r²SCAN predicts that monoclinic Fr2Na3LiP2 [Pm] has an energy of mixing from FrNa2P and FrLi2P in the Pmmn structure of 27.14 meV/atom. r²SCAN predicts that tetragonal WMo3N2 [P-4m2] has a density of states within about 0.4 eV of the Fermi level of 0.614 states/eV per atom. PBEsol+DMFT gives Cr5S8 [C2/m] (remark: not the ground state) a largest lasting moment of a d shell in the paramagnet of 2.760 μB and a largest instantaneous moment of a d shell of 3.087 μB. WC predicts that CuInAl [Ima2] has a density of states within about 0.4 eV of the Fermi level of 0.346 states/eV per atom. PBEsol gives a neutral silicon-on-manganese antisite defect in tetragonal LaMnFeSi2 [I-4m2] (25-atom cell, from the pure elements) a formation energy of 0.35 eV. r²SCAN+D3(BJ) predicts that the neutral silicon vacancy (next to 4 Ir) in cubic Ir3Si7 [Im-3m] (40-atom cell, Ir-rich) has a formation energy of 0.38 eV. r²SCAN predicts that orthorhombic Mn2PtNi9 [Cmmm] has a lattice constant a of 5.065 Å, a lattice constant b of 15.19 Å and a lattice constant c of 3.578 Å. PET-OMAD-S (machine-learned potential) gives a (001)-oriented monoclinic ScIrGa2 surface [P21/m] (9.6 Å film) a surface energy of 1.14 J/m².